First-principles data

We ran r²SCAN+rVV10 on monoclinic LaNbS4 (space group P2_1/c) and found that its heat of formation is -1.63 eV per atom.